First-principles data

- triclinic ZrSnS₂Se₂ (P-1), substitutional gallium on the tin site (Ga_Sn), 1 out of 4: r²SCAN+D3(BJ) substitutional energy 0.54 eV
- orthorhombic MgCu₂SiSe₄ (Pmn2₁), substitutional cadmium on the silicon site (Cd_Si), 1 out of 4: r2SCAN unit-cell parameter a 7.960 angstrom, lattice constant b 6.863 angstrom, unit cell dimension c 6.586 angstrom, ⟨d_NN⟩ (dopant site, 4-fold coordination) 2.595 angstrom, relative variation of the volume per atom 2.379 %
- hexagonal ZrCuSn (P-6m2): r2SCAN atomic volume 18.8 Å3/atom
- orthorhombic Hf₃Co₂Ni₂Si₅ (Pmm2), neutral hydrogen in an interstitial position (Hᵢ), 24-atom supercell, referenced to the pure elements: AM05 (remark: doubtful: it includes the strain energy of another functional's geometry) formation energy E_f 0.05 eV
- tetragonal Pt₂Si, substitutional antimony on the platinum site (Sb_Pt), 25% Sb doping: HSE12s mean density of states in a window of roughly ±0.4 eV centred on E_F 0.324 states/eV per atom
- ZrS (P4/nmm), Au substituting for Zr, 1 in 16: r2SCAN substitutional energy 2.43 eV
- orthorhombic NbVO₅ (Pmn2₁), substitutional molybdenum on the niobium site (Mo_Nb), 12.5% Mo doping: HISS (remark: doubtful: differences from other cells or methods may come from unequal k-meshes, smearings or other settings) maximum spin magnetic moment on a single atom 0.759 Bohr magnetons
- (100) monoclinic RbAgInCl₆ surface (C2), 10.4-Å-thick slab: HSE06 (remark: doubtful: it includes the strain energy of another functional's geometry) surface energy σ 0.05 J/m^2